According to DFT (PBEsol), manganese-site titanium in MnFePt3Ni3 in No. 115 (substituted fraction x = 1/4) has a length of lattice vector a of 3.699 Å, a c of 7.450 Å, an average nearest-neighbor distance at the 12-coordinate dopant site of 2.669 Å and a relative change in volume per atom of 0.352 %.

At the HSE06 hybrid DFT level, Mo substituting for Zn in ZnTe in F-43m (1 in 16) shows a length of lattice vector a of 6.150 Å, an average nearest-neighbor distance at the 4-coordinate dopant site of 2.663 Å and a relative change in volume per atom of 0.241 %.

According to r2SCAN meta-GGA, Mo substituting for Ru in FeSi-type RuSi in P213 (1 in 16) has a length of lattice vector a of 4.717 Å, an average nearest-neighbor distance at the 13-coordinate dopant site of 2.714 Å and a relative change in volume per atom of 0.549 %.

According to DFT (PBEsol), NiAl in No. 164 has a length of lattice vector a of 2.672 Å and a c of 12.37 Å.

At the r2SCAN meta-GGA level, Bi substituting for Si in LaW2Si2C in P4/mmm (1 in 8) shows a length of lattice vector a of 4.251 Å, a c of 5.599 Å, an average nearest-neighbor distance at the 5-coordinate dopant site of 2.799 Å and a relative change in volume per atom of 3.023 %.

At the HSE06 hybrid DFT level, Cs2HgSnTe4 in No. 121 shows a length of lattice vector a of 9.275 Å, a c of 7.630 Å, a crystal density of 5.543 g/cm^3, a ⟨d_NN⟩ of 3.048 Å and a minimum distance between any two atoms of 2.771 Å.

According to r2SCAN meta-GGA, N substituting for S (next to 1 Be and 3 Zn) in BeCdZn2S4 in R3m (1 in 16) has a length of lattice vector a of 3.735 Å, a c of 37.61 Å, an average nearest-neighbor distance at the 4-coordinate dopant site of 1.883 Å and a relative change in volume per atom of -3.456 %.

According to r2SCAN meta-GGA, CrGa4 in No. 166 has a length of lattice vector a of 7.919 Å and a c of 4.851 Å.

At the r2SCAN meta-GGA level, BaSrFeO4 in Cmcm shows a length of lattice vector a of 5.546 Å, a b-axis length of 12.72 Å and a c of 5.547 Å.

According to r2SCAN meta-GGA, Ti2NbCN2 in No. 139 has a length of lattice vector a of 3.066 Å, a c of 12.95 Å, a crystal density of 6.241 g/cm^3, a ⟨d_NN⟩ of 2.128 Å and a minimum distance between any two atoms of 2.113 Å.

At the DFT (PBEsol) level, Zn substituting for Fe in FeAl in Pm-3m (1 in 16) shows a length of lattice vector a of 2.867 Å, an average nearest-neighbor distance at the 8-coordinate dopant site of 2.567 Å and a relative change in volume per atom of 1.159 %.

According to DFT (PBEsol), selenium-site bromine in NpSbSe in No. 129 (substituted fraction x = 1/8) has a length of lattice vector a of 4.118 Å, a c of 8.467 Å, an average nearest-neighbor distance at the 5-coordinate dopant site of 3.009 Å and a relative change in volume per atom of 0.979 %.